Simulation summary

According to PBE, Tl₂OsCl₃Br₃ in No. 42 (+3.6% biaxial strain in the (001) plane) has a net spin moment of 0.22 Bohr magnetons per atom.